{"formula": "rhombohedral calcium subnitride(11-20) surface", "sg": "R-3m", "case": "3.6-Å-thick slab", "xc": "DFT (PBE)", "remark": "doubtful", "density of states within about 0.2 eV of the Fermi energy [states/eV per atom]": 0.359}
{"formula": "MoRuN2", "sg": "P63/mmc", "xc": "optB88-vdW", "density of states within about 0.2 eV of the Fermi energy [states/eV per atom]": 0.733}
{"formula": "PtPdSi", "sg": "C2/m", "xc": "optB88-vdW", "density of states within about 0.2 eV of the Fermi energy [states/eV per atom]": 0.324}
{"formula": "MnRhP4", "sg": "P2/m", "case": "(110) surface, 7.3 Å film", "xc": "DFT (LDA)", "remark": "doubtful", "density of states within about 0.2 eV of the Fermi energy [states/eV per atom]": 0.680}
{"formula": "rhombohedral AlIr(11-20) surface", "sg": "R-3m", "case": "4.2-Å-thick slab", "xc": "DFT (PBE)", "remark": "doubtful", "density of states within about 0.2 eV of the Fermi energy [states/eV per atom]": 1.102}
{"formula": "HfZrC2", "sg": "Pmmn", "case": "(010) surface, 9.3 Å film", "xc": "DFT (PBEsol)", "density of states within about 0.2 eV of the Fermi energy [states/eV per atom]": 0.152}
{"formula": "Co", "sg": "Fm-3m", "case": "(111) surface, 8.0 Å film", "xc": "DFT (PBEsol)", "density of states within about 0.2 eV of the Fermi energy [states/eV per atom]": 0.755, "spin polarization near E_F [%]": -61.09, "highest spin magnetic moment among all atomic sites [μ_B]": 1.776}
{"formula": "PdNiGe", "sg": "P4/nmm", "case": "(100) surface, 3.6 Å film", "xc": "RPBE", "density of states within about 0.2 eV of the Fermi energy [states/eV per atom]": 0.522}
{"formula": "monoclinic CoPtGeSi(100) surface", "sg": "P21", "case": "8.9-Å-thick slab", "xc": "DFT (PBE)", "density of states within about 0.2 eV of the Fermi energy [states/eV per atom]": 0.343}
{"formula": "Fe2GeSi", "sg": "P21", "case": "(100) surface, 13.7 Å film", "xc": "DFT (PBE)", "density of states within about 0.2 eV of the Fermi energy [states/eV per atom]": 0.920, "spin polarization near E_F [%]": -47.94, "highest spin magnetic moment among all atomic sites [μ_B]": 2.017}
{"formula": "theta-tantalum(III) nitride(11-20) surface", "sg": "P-6m2", "case": "10.3-Å-thick slab", "xc": "r2SCAN+SOC", "density of states within about 0.2 eV of the Fermi energy [states/eV per atom]": 0.399}
{"formula": "monoclinic ZrTiSiGe", "sg": "P21/m", "xc": "DFT (PBEsol)", "density of states within about 0.2 eV of the Fermi energy [states/eV per atom]": 0.392}
{"formula": "Ag", "sg": "Fm-3m", "case": "(111) surface, 12.0 Å film", "xc": "r2SCAN+rVV10", "density of states within about 0.2 eV of the Fermi energy [states/eV per atom]": 0.280}
{"formula": "tantalum(IV) carbide", "case": "(001) thin film, slab thickness of about 11 Å", "xc": "DFT (PBE)", "density of states within about 0.2 eV of the Fermi energy [states/eV per atom]": 0.357}
{"formula": "EuGe2-type barium silicide", "xc": "DFT (LDA)", "density of states within about 0.2 eV of the Fermi energy [states/eV per atom]": 0.327}
{"formula": "cubic Be3Mn(111) surface", "sg": "Pm-3m", "case": "7.4-Å-thick slab", "xc": "DFT (LDA)", "density of states within about 0.2 eV of the Fermi energy [states/eV per atom]": 0.560, "highest spin magnetic moment among all atomic sites [μ_B]": 0.000}
{"formula": "RhNiAl2", "sg": "P4/mmm", "case": "(110) surface, 4.1 Å film", "xc": "DFT (PBEsol)", "density of states within about 0.2 eV of the Fermi energy [states/eV per atom]": 0.543}
{"formula": "orthorhombic Sc3CoC4(100) surface", "sg": "Immm", "case": "6.8-Å-thick slab", "xc": "PW91", "density of states within about 0.2 eV of the Fermi energy [states/eV per atom]": 0.738}
{"formula": "In", "sg": "I4/mmm", "case": "(100) surface, 7.7 Å film", "xc": "DFT (LDA)", "remark": "doubtful", "density of states within about 0.2 eV of the Fermi energy [states/eV per atom]": 0.366}
{"formula": "tetragonal WMoN", "sg": "I-4m2", "xc": "rSCAN", "density of states within about 0.2 eV of the Fermi energy [states/eV per atom]": 0.611}
{"formula": "aluminium(110) surface", "case": "5.7-Å-thick slab", "xc": "WC", "remark": "doubtful", "density of states within about 0.2 eV of the Fermi energy [states/eV per atom]": 0.260}
{"formula": "SbTe2I", "sg": "Pmma", "case": "(001) surface, 5.7 Å film", "xc": "DFT (r2SCAN)", "density of states within about 0.2 eV of the Fermi energy [states/eV per atom]": 0.270}
{"formula": "rocksalt hafnium(IV) carbide(001) surface", "case": "9.3-Å-thick slab", "xc": "r2SCAN+SOC", "density of states within about 0.2 eV of the Fermi energy [states/eV per atom]": 0.128}
{"formula": "hexagonal Co2PBr(11-20) surface", "sg": "P-6m2", "case": "9.8-Å-thick slab", "xc": "DFT (PBE)", "density of states within about 0.2 eV of the Fermi energy [states/eV per atom]": 0.917}